Calculated properties

With PBEsol, we obtain for iridium at the cobalt position in tetragonal dicobalt boride in No. 140 (1 in 16) a lattice constant a of 4.936 Å, a lattice constant c of 4.235 Å, a mean distance from the doped site to its 15 nearest neighbours of 2.496 Å and a change in volume per atom of 2.589 %.

With LDA, we obtain for La5Sn3O in Fmmm a density of states within about 0.4 eV of the Fermi level of 0.740 states/eV per atom.

Calculations on the (11-20) facet of trigonal Cu2 Pt1 in No. 164 (6.7 Å film) with EV93 yield a density of states within about 0.2 eV of the Fermi level of 0.528 states/eV per atom.

Calculations on the (1 0 0) facet of orthorhombic potassium monophosphide in No. 19 (15.0 Å film) with HSE06 yield an ionization potential of 2.50 eV.

With r²SCAN, we obtain for the (0001) facet of hexagonal Ag1 Al1 in No. 176 (9.4 Å film) a surface energy of 0.79 J/m2.

Calculations on the (1 0 0) facet of tetragonal Ba1 Li2 Si1 Te4 in No. 121 (3.7 Å film) with PBEsol yield an ionization potential of 5.37 eV.

Calculations on neutral interstitial germanium in rhombohedral Ge3 P1 S4 Y8 in No. 166 (32-atom cell, from the pure elements) with PBEsol yield a formation energy of 1.92 eV.

With r²SCAN, we obtain for tin at the magnesium position (14-fold site) in rhombohedral Au1 Cu1 Mg4 Rh2 in No. 166 (1 in 16) (remark: doubtful) a substitution energy of -0.10 eV.